compound, space group, method, V/N [Å³/atom]
HfTiSbSe6, P2/m, r²SCAN+rVV10, 25.0